Computed values

compound & symmetry & functional & shear modulus [GPa] & Young's modulus [GPa] \\
\hline
cubic ZnSc$_7$N$_8$ & Fm$\bar{3}$m & r²SCAN & 130 & 322 \\